First-principles data

Calculations on the etch step SF6(g) → 2 F (each on 2 Hf) + SF4 (on 1 O), with the surface's O-Hf formed, and Hf-O parted (SF6 breaking its S-F bond) on clean monoclinic HfO₂(001) surface (1.06 nm² slab cell) with r2SCAN+rVV10 (remark: the surface is metastable, as it has a lower form) yield a F-S distance at the transition state (a bond that the reaction breaks) of 2.27 Å and a lower bound on the transition state's imaginary frequency of 229 cm-1.